Calculated properties

We ran HSE06 ΔSCF on r²SCAN+rVV10 geometries on a C atom (in C2H5; bonded to 2 H and C, and to Ge of the surface) of the adsorbed product of the step Ge-H* + ZnEt2 → Ge-Et* + ZnHEt on germanium (100) surface in the 2×1 reconstruction with one hydrogen atom bonded to each dimer atom (coverage 0.78 × 10¹⁴ cm⁻²) (remark: the product may have lower forms) and found that its C 1s binding energy (referenced to the vacuum level of the adsorbate-free surface, calibrated to one measured line) is 288.74 eV.
When the reaction P-O + HBr → P-Br + H-O of one molecule with one P-O bond in amorphous phosphosilicate with a 1:8 phosphorus-to-silicon atom ratio (represented by Si32P4O74) (single P–O bond (1.58 Å) chosen for low TS and product energies, attacked P with 4 O neighbours, leaving O with 1 P and 1 Si neighbours at an angle of 143° to the bond) is calculated with r²SCAN+rVV10 (remark: the glass is a bond-switching model), the zero-point contribution to the precursor-state energy (referenced to the gas-phase molecule and pristine glass) is 0.04 eV and the reaction-energy zero-point correction ΔZPE (free gas and pristine glass as reference) is 0.14 eV.
When N on O's site next to interstitial H in Si2N2O (Cmc21) (in its lowest form at each charge) is calculated with DD-r²SCAN (remark: not checked against measurements), the (+/0) donor level above the valence band is 0.84 eV, the pressure coefficient of the (+1/0) transition level relative to the valence band maximum is 9 meV/GPa and the pressure coefficient of EC − ε(+1/0) is 55 meV/GPa.
We ran HSE06 on the La_Hf–Si_Hf pair in ordered Hf0.5Zr0.5O2 (Pc) (polar orthorhombic phase, Hf and Zr in alternate (001) planes, charge 0, spin 1/2, about C1 symmetry, nucleus: O with 1 Si at 1.69 Å, 1 Zr at 2.26 Å and 1 La at 2.61 Å, 2.09 Å from the atom with the most spin) (remark: a lower, rearranged state exists) and found that its Fermi contact hyperfine coupling a_iso of ¹⁷O is -84.6 MHz, its electron–nuclear dipolar coupling constant T for ¹⁷O (A∥ = A_iso + 2T) is -51.1 MHz, its ¹⁷O quadrupole coupling constant is 6.21 MHz, its quadrupole asymmetry parameter is 0.07, its Voronoi spin population of the atom is 0.304 electrons and its atomic s spin population ρs (PAW sphere) is 0.012 electrons.
When the band of the antisymmetric Ge-H stretch of GeH2 bonded to Ge (one mode per cell) at the reacting site after the step Ge2H6(g) → Ge2H5* + H* (at neighbouring atoms of two dimers in one row (bare Si and bare Ge)) on clean Si(001)-2×1 (2.4 nm² cell) is calculated with PBEsol (remark: the product may have lower forms), the ⟨d⟩ of the stretching bonds is 1.534 angstrom.
When gaseous W(CO)2(N2) (name: dicarbonyl(dinitrogen)tungsten) is calculated with binary-encounter-Bethe (BEB) theory on G0W0 levels//ωB97X-D3(BJ) (remark: not checked against measurements), the Maxwellian electron-impact ionization rate coefficient at Te = 2 eV is 1.5e-15 m³/s, the Maxwellian electron-impact ionization rate coefficient at Te = 3 eV is 7.4e-15 m³/s, the Maxwellian electron-impact ionization rate coefficient at Te = 5 eV is 3.3e-14 m³/s and the Maxwellian electron-impact ionization rate coefficient at Te = 10 eV is 1.4e-13 m³/s.
When an ordered monolayer of the aminosilane C10H12F5NSi (O-H* + R-SiMe2(NMe2) → O-SiMe2R* + HNMe2, R = pentafluorophenyl) on fully OH-capped 4H-SiC(0001) surface, one OH per topmost Si is calculated with r²SCAN+rVV10 on rev-vdW-DF2 geometries (remark: this kind of calculation missed its lab check; on the hexagonally stacked one of this polytype's two terraces), the energetically most favorable coverage on a per-molecule basis (out of 2.04, 2.44 and 3.05) is 2.04 molecules/nm².
When Re_Si in alpha-quartz SiO2 (charge +1, spin 1, about C2 symmetry, nucleus: O with 2 Si at 1.60 to 1.62 Å, 4.14 Å from the atom with the most spin, mean of 2 alike) is calculated with HSE06, the Fermi contact hyperfine coupling a_iso of ¹⁷O is -0.74 MHz, the electron–nuclear dipolar coupling constant T for ¹⁷O (A∥ = A_iso + 2T) is -0.27 MHz, the ¹⁷O quadrupole coupling constant is -5.21 MHz, the quadrupole asymmetry parameter is 0.23, the Voronoi spin population of the atom is 0.002 electrons and the atomic p spin population ρp (PAW sphere) is 0.001 electrons.